Computed values

- KRbMgZn2Se4 (Cm): LDA mixing enthalpy with respect to C2/m Rb2MgZn2Se4 and C2/m K2MgZn2Se4 2.288 meV atom⁻¹